{"formula": "BaPb2Hf2S7", "sg": "Cmc21, orthorhombic", "xc": "r2SCANh", "net moment [μB/atom]": 0.00}